r2SCAN gives orthorhombic GaNbTa2N (#36) a DOS within ~0.4 eV of EF of 0.404 states/eV per atom, a G_VRH of 106.2 GPa, a Hill Young's modulus EH of 277.1 GPa, an energy of mixing ΔE_mix (reference states: Ta3GaN and Nb3GaN, both in space group Cmcm) of -5.532 meV per atom, a Poisson's ratio (Voigt–Reuss–Hill average) of 0.305 and a speed of sound (longitudinal, polycrystalline) of 5.507 km/s.
HSE06 gives Au substituting for Pd (site 2 of 2) in tetragonal Pd3Ti (#139) (1/24 substitution) a DOS within ~0.4 eV of EF of 0.326 states/eV per atom.
PBEsol+U gives Ta substituting for Np (next to 4 O and 2 S) in cubic Np4SO3 (#221) (12.5% Ta substitution) (remark: doubtful) a DOS within ~0.4 eV of EF of 0.400 states/eV per atom and a spin polarization near the Fermi level of 3.33 %.
HSEsol gives monoclinic Al7Co2Fe2 (#12) a DOS within ~0.4 eV of EF of 0.162 states/eV per atom, a spin polarization near the Fermi level of 11.17 % and a largest on-site spin moment of 2.355 μB.
HSEsol gives neutral C in an interstitial position in tetragonal RuCr8 (#139) (calculated in a cell of 27 atoms) a DOS within ~0.4 eV of EF of 0.609 states/eV per atom.
HSE06 predicts that Hf substituting for Lu in orthorhombic AlPtLu (#62) (1/8 substitution) has a DOS within ~0.4 eV of EF of 0.368 states/eV per atom.
LDA predicts that monoclinic Mo6Ta2Se15Cl (#8) has a DOS within ~0.4 eV of EF of 0.373 states/eV per atom.
r2SCAN predicts that tetragonal Fe2RuScC (#123) (remark: doubtful) has a DOS within ~0.4 eV of EF of 0.657 states/eV per atom.
optB88-vdW gives hexagonal NiY2Si3 (#191) a DOS within ~0.4 eV of EF of 0.388 states/eV per atom.
PBEsol gives a neutral missing P atom (5-fold site) in tetragonal Pd2Pt2Ca2P3 (#119) (calculated in a cell of 36 atoms) (remark: doubtful: it relaxed to a cell whose proportions differ from the given one's by over 8%) a DOS within ~0.4 eV of EF of 0.409 states/eV per atom.
BEEF-vdW gives a neutral missing Ti atom (next to 6 Au, 6 Ti and 2 Zr) in tetragonal Au4Ti3Zr (#99) (calculated in a cell of 32 atoms) a DOS within ~0.4 eV of EF of 0.738 states/eV per atom.
PBEsol+SOC gives CaMn4Al8 (Immm) (remark: not the ground state; doubtful) a DOS within ~0.4 eV of EF of 0.753 states/eV per atom.